Computed values

Formula	Functional	Remark	Nearest-neighbor V–H distance in charge state -1 [angstrom]	Bader partial charge on the V atom, cell charge -1 [e]	Nearest-neighbor H–Se distance in charge state -1 [angstrom]	Bader partial charge on the H atom, cell charge -1 [e]
vanadium on Mo's site beside an adatom of H in free-standing monolayer 2H-MoSe2	HSE06 hybrid DFT	the same atoms are lower as another defect; such sites, shapes and spins missed their lab check	2.17	1.32	1.50	-0.06